Simulation summary

compound & space group & system & theory & volume per atom [Å^3/atom] \\
\hline
AgSnGaF$_6$ & P3 & ε$_{biax}$ = +3% in the (0001) plane & r²SCAN & 14.2 \\
Zr$_4$NiCu & I422 & - & HSE & 18.7 \\
CsZnP & P63/mmc & - & GGA-PBEsol & 27.2 \\
BaAg$_3$Pb & Fmm2 & - & HSE & 27.6 \\
CaPd$_2$PGe & I4mm & - & GGA-PBEsol & 17.3 \\
GaLi2ScSe4 & I-4, tetragonal & - & r2SCAN+D3(BJ)-ATM & 24.5 \\
SrCu$_2$Te$_2$ & I4/mmm & - & HSE & 24.7 \\
FeRhCoSi & F$\bar{4}$3m & uniaxial [001] strain of -2% & HSE12s & 12.3 \\
Li$_2$GaF$_5$ & P4/mmm & - & r²SCAN & 13.5 \\
RbKAgAs & P21/m & - & HSE & 32.1 \\
Al$_3$Se$_2$S$_2$ & C2/m & - & PET-OMat-S (machine-learned potential) & 19.3 \\
AlPSiS & P3m1 & - & DFT-LDA & 20.5 \\
Rb$_2$PbSe$_2$O$_8$ & R$\bar{3}$m & - & r²SCAN & 16.3 \\
Nb6Cu3Ag & Amm2 & -2.25% biaxial strain in the (010) plane & PET-OMat-S (machine-learned potential) & 16.2 \\
potassium hexabromohafnate (K$_2$HfBr$_6$) & C2/m & - & GAM & 35.5 \\
MoNiSi$_2$ & P4/nmm & - & r2SCAN-L & 13.1 \\